Simulation summary

We ran DFT (PBEsol) on Hf2CSe [R3m] and found that its unit-cell edge length a is 3.379 Å, its cell length c is 18.71 Å, its ρ_calc is 12.07 g/cm³ and its mean nearest-neighbour distance is 2.392 Å.